First-principles data

- SnGe (F-43m): DFT (PBE) (remark: without LO-TO splitting) ω_max(Γ) 218 cm^-1
- ReSSe (P-6m2, no. 187): rev-vdW-DF2 (remark: without LO-TO splitting) ω_max(Γ) 341 cm^-1